DD-RSH-CAM gives potassium at the silicon position in 4H-SiC (lattice site of multiplicity 2 and Wyckoff letter a, bonded to 4 C, bond lengths averaging 1.88 Å) a (1+/0) thermodynamic transition level above the valence band edge of 1.29 eV, a (1+/0) thermodynamic transition level below the conduction band edge of 2.05 eV, a (0/1−) thermodynamic transition level above the valence band edge of 1.80 eV, a (0/1−) thermodynamic transition level below the conduction band edge of 1.54 eV, a (1−/2−) thermodynamic transition level above the valence band edge of 2.24 eV and a (1−/2−) thermodynamic transition level below the conduction band edge of 1.10 eV.
HISS predicts that niobium at the hafnium position next to an oxygen vacancy in monoclinic HfO₂ (3-fold Hf-coordinated O site, mean distance 2.08 Å, total magnetic moment 0 μB for q = +3 and 1 μB for q = +2) (remark: the pair isn't bound at some charges; this method missed its lab check) has a (3+/2+) thermodynamic transition level above the valence band edge of 3.54 eV and a (3+/2+) thermodynamic transition level below the conduction band edge of 3.04 eV.